With r²SCAN, we obtain for Ba2UO5 (barium uranium oxide) in C2/c, no. 15 a G of 36 GPa and an elastic modulus of 95 GPa.

With the study of a defect (r2SCAN, against HSE06's band edges), we obtain for Mn on Al's site in Ag2Al2Se3S in C2 a ΔEf of the defect at midgap under optimal growth conditions for its formation of 0.13 eV and a mid-gap defect formation energy minimised over sites and allowed chemical potentials of 0.13 eV.

With the study of doping limits (r2SCAN+rVV10, against HSE06's band edges), we obtain for Ba4Sb4S11 in Pnnm, no. 58 an n-type doping limit below the conduction band minimum of 0.918 eV.

With r2SCAN+rVV10, we obtain for Sr2SiS4 in P2_1, no. 4 a density ρ of 3.26 g/cm³, an E_hull (compound itself excluded from the hull) of -65 meV/atom and a cohesive energy of the solid of 4.83 eV atom⁻¹. As measured, Sr2SiS4 (monoclinic, P21/m) has a density of 3.18 g/cm³ (direct density measurement).

Calculations on intermetallic Sr2Pt5Cu5 in Cmmm, no. 65 with r²SCAN yield a bulk modulus of 131 GPa.

Calculations on Zn16PbSi16Sb31 in C2 with HSEsol yield a theoretical band gap Eg of 0.00 eV.

With r²SCAN, we obtain for Ca5V3O13 (calcium vanadium oxide) in P6_3/m, no. 176 an enthalpy of formation of -3.02 eV atom⁻¹.

Calculations on the (112) surface of Hf3TiO8 in I-42m with r²SCAN yield a surface energy σ of 1.47 J/m².

With r²SCAN, we obtain for intermetallic KMg3Ga8 (0001) in P3m1, no. 156 (remark: on the first side of (0001), nearest to Ga and Mg) a r2SCAN E_act for surface dissociation of H2 (gas-phase initial state) of 0.569 eV, a r2SCAN saddle-point energy for H2 dissociation of 0.57 eV and a r2SCAN dissociative adsorption energy of H2 (adjacent fragments) of -0.03 eV.

Calculations on Cu2MgSnTe4 (copper magnesium tin telluride) in I-42m, no. 121 with a search for surface states (r2SCAN) (remark: a narrow gap among heavy atoms, without spin-orbit coupling) yield a theoretical extent of unoccupied surface states into the band gap of 0.00 eV, a theoretical extent of occupied surface states into the band gap of 0.00 eV and a theoretical combined extension of occupied and unoccupied surface states into the gap of 0.00 eV.

With r²SCAN, we obtain for Ta (1 1 0) in Im-3m, no. 229 a DFT-r2SCAN adsorption energy of atomic hydrogen of -1.09 eV, a r2SCAN-calculated adsorption energy E_ads for OH of -2.193 eV and an E_ads(H) − E_ads(OH) (r²SCAN) of 1.10 eV.

With the study of doping limits (r2SCAN, against HSE06's band edges), we obtain for NaPrC2O6 in Pmc2_1, no. 26 an n-type doping limit below the conduction band minimum of 2.39 eV and a p-type Fermi-level pinning energy above the valence-band maximum of 1.06 eV.